Simulation summary

AgCl₆Cs₂Ga (P-3m1, No. 164), [0001] axis strained uniaxially by +1.6%
functional: PBE
energy difference ΔE with respect to the unstrained lattice: 0.507 meV atom⁻¹
σ (uniaxial, tension positive): 0.462 GPa

GeSi₂Sn (Cm, No. 8), +0.5% biaxial strain parallel to (001)
functional: PBE
N(E) within ~0.4 eV of E_F: 0.087 states/eV per atom
energy difference ΔE with respect to the unstrained lattice: 0.583 meV atom⁻¹
mean in-plane stress (negative in compression): 0.755 GPa

1T-tin(IV) selenide, [1-100] axis strained uniaxially by -0.75%
functional: LDA
remark: without LO-TO splitting
highest optical phonon frequency at Γ: 247 1/cm

HfTi7Si8 (Pm), -2.4% uniaxial strain along [100]
functional: r²SCAN
maximum first-shell Si–neighbour separation r_max: 2.815 Å
strain averaged over the two transverse directions: 0.591 %

NbO₄V (I-4m2, No. 119)
functional: PBEsol
N(E) within ~0.2 eV of E_F: 0.567 states/eV per atom
spin polarization around the Fermi energy: 89.86 %
largest single-site spin moment (m_max): 1.617 μ_B
ΔE relative to Cm: 18.65 meV atom⁻¹

rock salt germanium monosulfide
functional: HSE06
remark: doubtful: the gap is so narrow that the bands may be crossed or inverted
calculated band gap: 0.09 eV
measured: GeS (Pnma): band gap = 1.8 eV (300 K)

BiO₁₀P₂Ta (Pm, No. 6), at the lattice parameters of TaBiV₂O₁₀
functional: r²SCAN
remark: doubtful
N(E) within ~0.4 eV of E_F: 0.322 states/eV per atom

CuLa₄LiO₈ (Cmmm, No. 65), +2.4% [100] uniaxial strain, lateral dimensions fixed
functional: LDA
energy difference ΔE with respect to the unstrained lattice: 4.929 meV atom⁻¹
σ (uniaxial, tension positive): 5.511 GPa

WNi2Al (Fm-3m)
functional: LDA
N(E) within ~0.2 eV of E_F: 0.634 states/eV per atom
average electron speed at the Fermi level: 4.116 10⁵ m/s
VRH shear modulus G: 55.88 GPa
Hill-averaged Young's modulus: 155.9 GPa
elastic modulus C11: 269.8 GPa
elastic modulus C12: 236.2 GPa

Fe3Co4Ni2Ge3 (P-3m1)
functional: PET-OMat-S (machine-learned potential)
remark: without LO-TO splitting
highest optical phonon frequency at Γ: 238 1/cm

Ni5AuSn2 (Amm2), at 5 GPa
functional: r²SCAN
N(E) within ~0.2 eV of E_F: 0.538 states/eV per atom

Mn2SSe (R-3m), +4.5% biaxial strain in the (0001) plane, other dimensions held
functional: PBE
largest single-site spin moment (m_max): 4.218 μ_B
energy difference ΔE with respect to the unstrained lattice: 35.02 meV atom⁻¹
mean in-plane stress (negative in compression): 6.354 GPa

NbO₈TiV₂ (Immm, No. 71), sheared by +2.25% between the [100] and [001] axes
functional: PBEsol
magnetic moment per atom: 0.25 Bohr magnetons per atom

Al₄AsN₃ (P-43m, No. 215)
functional: PBE+D3(BJ)
remark: doubtful: it includes the strain energy of another functional's geometry
enthalpy of formation: -0.87 eV/atom

molysite (iron(III) chloride), [11-20] axis strained uniaxially by +1%
functional: rVV10
remark: not the ground state
largest single-site spin moment (m_max): 3.808 μ_B
energy difference ΔE with respect to the unstrained lattice: 0.281 meV atom⁻¹
σ (uniaxial, tension positive): 0.390 GPa
measured: unstrained FeCl3 (R-3): ordered moment = 4.3 μB (for Fe, 4.2 K)

F₃PY₂ (Cmmm, No. 65)
functional: r²SCAN
remark: without LO-TO splitting
highest optical phonon frequency at Γ: 518 1/cm